First-principles data

We ran r2SCAN meta-GGA on Mg15O14 [P4/mmm] (remark: with most of the surface rearranged) and found that its surface area fraction of the dominant form on the equilibrium crystal shape is 89 %, its Wulff shape flatness is 16.28, its elongation of the equilibrium crystal habit is 1 and its sphericity Ψ of the equilibrium particle shape is 0.34. When Sc3TaN4 [Cmmm] is calculated with r2SCAN meta-GGA (remark: 100% if the elements aren't told apart), the surface area fraction of the dominant form on the equilibrium crystal shape is 68 %.